Calculated properties

compound	space group	system	functional	remark	result
Be1 Cd1 Se2	I-42d	temperature: 300	Boltzmann equation in PBEsol	-	mean lattice thermal conductivity at 300 K by the Boltzmann equation in PBEsol 7.57 W/(m K); lattice thermal conductivity in its worst direction at 300 K by the Boltzmann equation in PBEsol 6.56 W/(m K); ratio of the best direction's lattice thermal conductivity to the worst's at 300 K by the Boltzmann equation in PBEsol 1.23; mean width of the phonons, as a share of their frequency, at 300 K by the Boltzmann equation in PBEsol 0.83 %; share of the lattice thermal conductivity that is tunnelling between modes at 300 K by the Boltzmann equation in PBEsol 1.46 %
Gd2Fe17C3	R-3m	(0001) surface	DFT-r2SCAN	-	surface energy 2.2 J/m2
Ga1 Nd1 Sb2	I-42d	-	r2SCAN+rVV10	4f moments left out	magnetic moment 0.0 μB/atom
La3 Ni2 Si3	Cmcm	-	DFT-r2SCAN	-	bulk modulus 81 GPa
Fe1 Mn3 Nd2 Si4	P-4m2	-	DFT-r2SCAN	-	formation energy -0.6 eV/atom
FeCo7	Im-3m	-	r2SCAN, from the optical spectrum	-	plasma energy of the free electrons 8.07 eV
Ge7 Ir3 Tm1	R-3c	wavelength: 920, thickness: 10	DFT-r2SCAN	-	share of sunlight that a flat surface absorbs 49 %; transmittance of daylight through a film 10 nm thick 19 %; width of the hyperbolic range of photon energy 0.00 eV; contrast of the reflectance between polarisations at 920 nm 1 points; mean absorption of a small sphere in water from 400 to 700 nm 7.3 μm² per μm³; mean absorption of a small sphere in water from 700 to 1350 nm 2.34 μm² per μm³
Hg1 N1 O2	P2_1/c	-	DFT-HSE06	-	theoretical band gap 3.3 eV